Calculated properties

With B2GP-PLYP-D3(BJ)//ωB97X-D3(BJ), we obtain for gaseous RuF2(CO) (name: carbonyldifluororuthenium) (remark: not checked against measurements) a vertical ionization energy of 9.90 eV, an adiabatic ionization energy of 9.37 eV, a vertical electron affinity of 2.75 eV, an adiabatic electron affinity of 3.01 eV and an anion vertical detachment energy of 3.18 eV. With PBE0-D3(BJ)//ωB97X-D3(BJ), we obtain for gaseous RuCp(allyl)(CO) (name: (allyl)(carbonyl)(cyclopentadienyl)ruthenium) (remark: not checked against measurements) a vertical ionization energy of 7.65 eV and an adiabatic ionization energy of 7.15 eV. Calculations on gaseous NbO2 (name: niobium dioxide) with B2GP-PLYP-D3(BJ)//ωB97X-D3(BJ) (remark: not checked against measurements) yield a vertical ionization energy of 7.68 eV, a vertical electron affinity of 1.48 eV, an adiabatic electron affinity of 1.57 eV and an anion vertical detachment energy of 1.57 eV. Calculations on gaseous ZrCl3 (name: zirconium trichloride) with r2SCAN-D4//ωB97X-D3(BJ) yield a vertical ionization energy of 8.00 eV. Calculations on gaseous SiH3(dmp) (name: (3-dimethylaminopropyl)silane) with CCSD(T)//ωB97X-D3(BJ) (remark: not checked against measurements) yield a vertical ionization energy of 8.50 eV and an adiabatic ionization energy (the cation is rearranged) of 7.66 eV. With r2SCAN-D4//ωB97X-D3(BJ), we obtain for gaseous Sb(OH) (name: hydroxoantimony) (remark: not checked against measurements) a vertical ionization energy of 8.15 eV, an adiabatic ionization energy of 8.07 eV, a vertical electron affinity of 0.92 eV, an adiabatic electron affinity of 1.03 eV and an anion vertical detachment energy of 1.07 eV. Calculations on gaseous SiH2(CO) (name: carbonyldihydridosilicon) with PBE0-D3(BJ)//ωB97X-D3(BJ) (remark: not checked against measurements) yield a vertical ionization energy of 8.97 eV, an adiabatic ionization energy of 8.45 eV, an adiabatic electron affinity of 0.63 eV and an anion vertical detachment energy of 1.44 eV. With B2GP-PLYP-D3(BJ)//ωB97X-D3(BJ), we obtain for gaseous SnCl(OH)2 (name: chlorodihydroxotin) (remark: not checked against measurements) a vertical ionization energy of 9.20 eV, an adiabatic ionization energy of 8.28 eV, a vertical electron affinity of 2.62 eV, an adiabatic electron affinity of 3.47 eV and an anion vertical detachment energy of 4.13 eV. With B2GP-PLYP-D3(BJ)//ωB97X-D3(BJ), we obtain for gaseous NiClBr (name: bromochloronickel) (remark: not checked against measurements) a vertical ionization energy of 10.98 eV and an adiabatic electron affinity of 3.50 eV. Calculations on gaseous Ti(vinyl)Cl3 (name: trichloro(vinyl)titanium) with B2GP-PLYP-D3(BJ)//ωB97X-D3(BJ) (remark: not checked against measurements) yield a vertical ionization energy of 10.54 eV, an adiabatic ionization energy (the cation is rearranged) of 9.14 eV, a vertical electron affinity of 1.69 eV, an adiabatic electron affinity of 2.20 eV and an anion vertical detachment energy of 2.57 eV. Calculations on gaseous InF3(C2H4) (name: (ethylene)trifluoroindium) with PBE0-D3(BJ)//ωB97X-D3(BJ) (remark: not checked against measurements) yield a vertical ionization energy of 11.97 eV, an adiabatic ionization energy (the cation is rearranged) of 10.02 eV, a vertical electron affinity of 0.51 eV, an adiabatic electron affinity of 2.01 eV and an anion vertical detachment energy of 3.30 eV. With r2SCAN-D4//ωB97X-D3(BJ), we obtain for gaseous Ge(SiH3)3 (name: tris(silyl)germanium) (remark: not checked against measurements) a vertical ionization energy of 7.76 eV, an adiabatic ionization energy of 7.22 eV, a vertical electron affinity of 1.59 eV, an adiabatic electron affinity of 2.49 eV and an anion vertical detachment energy of 3.36 eV. With r2SCAN-D4//ωB97X-D3(BJ), we obtain for gaseous HfF2Cl (name: chlorodifluorohafnium) (remark: not checked against measurements) a vertical ionization energy of 8.36 eV, an adiabatic ionization energy of 7.96 eV, a vertical electron affinity of 1.07 eV, an adiabatic electron affinity of 1.06 eV and an anion vertical detachment energy of 1.19 eV. With B2GP-PLYP-D3(BJ)//ωB97X-D3(BJ), we obtain for gaseous NbOF (name: fluorooxoniobium) (remark: not checked against measurements) a vertical ionization energy of 7.94 eV, an adiabatic ionization energy of 7.92 eV and a vertical electron affinity of 1.13 eV. Calculations on gaseous Ti(NEt2)2 (name: bis(diethylamido)titanium) with PBE0-D3(BJ)//ωB97X-D3(BJ) (remark: not checked against measurements) yield a vertical ionization energy of 5.63 eV, an adiabatic ionization energy (the cation is rearranged) of 5.16 eV, a vertical electron affinity of 0.13 eV, an adiabatic electron affinity of 0.18 eV and an anion vertical detachment energy of 0.22 eV. Calculations on gaseous SiH(OMe) (name: hydrido(methoxo)silicon) with r2SCAN-D4//ωB97X-D3(BJ) (remark: not checked against measurements) yield a vertical ionization energy of 8.73 eV, an adiabatic ionization energy of 8.17 eV, a vertical electron affinity of 0.41 eV, an adiabatic electron affinity of 0.60 eV and an anion vertical detachment energy of 0.74 eV. Calculations on gaseous IrCl2(NH2) (name: amidodichloroiridium) with r2SCAN-D4//ωB97X-D3(BJ) (remark: not checked against measurements) yield a vertical ionization energy of 8.28 eV, an adiabatic ionization energy of 8.23 eV, a vertical electron affinity of 1.47 eV, an adiabatic electron affinity of 2.19 eV and an anion vertical detachment energy of 2.54 eV. Calculations on gaseous Li(Me-amd) (name: (N,N'-dimethylacetamidinato)lithium) with CCSD(T)//ωB97X-D3(BJ) (remark: not checked against measurements) yield a vertical ionization energy of 6.83 eV and an adiabatic ionization energy of 6.58 eV. Calculations on gaseous SeO (name: selenium monoxide) with r2SCAN-D4//ωB97X-D3(BJ) (remark: not checked against measurements) yield a vertical ionization energy of 10.22 eV, an adiabatic ionization energy of 10.18 eV, a vertical electron affinity of 1.16 eV and an anion vertical detachment energy of 1.41 eV. With r2SCAN-D4//ωB97X-D3(BJ), we obtain for gaseous Pt(CO)3(NH3) (name: amminetricarbonylplatinum) (remark: not checked against measurements) a vertical ionization energy of 8.42 eV, an adiabatic ionization energy of 7.61 eV, a vertical electron affinity of 0.52 eV, an adiabatic electron affinity (the anion is in loosely held pieces) of 1.55 eV and an anion vertical detachment energy (the anion is in loosely held pieces) of 1.77 eV. Calculations on gaseous SnMeF2 (name: difluoro(methyl)tin) with B2GP-PLYP-D3(BJ)//ωB97X-D3(BJ) (remark: not checked against measurements) yield a vertical ionization energy of 9.32 eV, an adiabatic ionization energy of 8.35 eV, a vertical electron affinity of 2.33 eV, an adiabatic electron affinity of 2.87 eV and an anion vertical detachment energy of 3.17 eV. Calculations on gaseous VO(OMe) (name: methoxooxovanadium) with ωB97M-V//ωB97X-D3(BJ) (remark: not checked against measurements; unsure, as CCSD(T) disagrees) yield a vertical ionization energy of 8.57 eV and an adiabatic ionization energy of 7.81 eV. With r2SCAN-D4//ωB97X-D3(BJ), we obtain for gaseous ZrO2 (name: zirconium dioxide) (remark: not checked against measurements) a vertical ionization energy of 8.96 eV, a vertical electron affinity of 1.51 eV, an adiabatic electron affinity of 1.59 eV and an anion vertical detachment energy of 1.62 eV. Calculations on gaseous ZrEt (name: ethylzirconium) with PBE0-D3(BJ)//ωB97X-D3(BJ) (remark: not checked against measurements; a ground state's spin is unsure) yield a vertical ionization energy of 5.96 eV, an adiabatic ionization energy (the cation is rearranged) of 5.66 eV, a vertical electron affinity of 0.62 eV and an adiabatic electron affinity of 0.68 eV.